Calculated properties

Crystal  System  Method  Remark  ΔE_TS (vs. separated reactants) [eV]  Reaction barrier from the adsorbed state [eV]  Shift of the transition-state energy by the inhibitor, inhibited less uninhibited surface, each at its best site [eV]  Reaction energy to the adsorbed products, relative to the separated reactants [eV]
clean (0001) surface of ruthenium  reaction Rh(acac)3 → Rh(acac)2* + acac* (Rh(acac)3 = tris(acetylacetonato)rhodium) at a full inhibitor layer of aniline (bound by aniline → C6H6N* + ½ H2; 1.9 per nm²), 1.57 nm² of surface per supercell  rev-vdW-DF2//r2SCAN+rVV10  not checked against measurements  1.55  2.37  4.17  0.10